Computed values

At the r2SCAN+rVV10 level, Ca3AsI3 in I4132 shows a V/N of 33.8 Å3/atom.
According to DFT (r2SCAN), Li5MnN2 in P6/mmm has a V/N of 11.1 Å3/atom.